CsTlTe₂ [I-4m2, no. 119] was studied in r2SCAN+rVV10, where its magnetic moment equals 0.00 μB per atom.
La3Pt4Ge4 [Immm] was studied in r²SCAN, where its magnetic moment equals 0.00 μB per atom.
Within PBE+U, CoCrO(PO₄) [C2/c, no. 15] is found to have a magnetic moment of 0.00 μB per atom.
BaLaFeO₄ [I4mm, no. 107] was studied in r2SCAN+U, where its magnetic moment equals 0.00 μB per atom.
Ba2RhIrN2 [P-3m1] was studied in r2SCAN+rVV10, where its magnetic moment equals 0.00 μB per atom.
Within GGA-PBE, YFe₂Ni₂ [I4/mmm, no. 139] is found to have a magnetic moment of 1.23 μB per atom.
Au₃Hg [R-3m, no. 166] was studied in r2SCAN+rVV10, where its magnetic moment equals 0.00 μB per atom.
Li2MnCl4 [C2/m] was studied in r2SCAN+rVV10, where its magnetic moment equals 0.00 μB per atom.
Within r²SCAN, TiSi₃O₈ [P3₂21, no. 154] is found to have a magnetic moment of 0.00 μB per atom.
CeFeSiH [P4/nmm, no. 129] was studied in r²SCAN, where its magnetic moment equals 0.00 μB per atom.
Within r²SCAN, LiNdO₂ [Pmmn, no. 59] (remark: 4f moments left out) is found to have a magnetic moment of 0.00 μB per atom.
Within GGA-PBE, NaYTe2 [R-3m] is found to have a magnetic moment of 0.00 μB per atom.
Rb2CoPtF6 [Fm-3m] was studied in r2SCAN+U, where its magnetic moment equals 0.10 μB per atom.
Within r²SCAN, potassium hexafluorophosphate [Cmc2₁, no. 36] is found to have a magnetic moment of 0.00 μB per atom.
Within r2SCAN+rVV10, Ba₃H₅Cl [R3m, no. 160] is found to have a magnetic moment of 0.00 μB per atom.
Within r²SCAN, Nb₂ReRu₃Ge₂ [Pn-3m, no. 224] is found to have a magnetic moment of 0.08 μB per atom.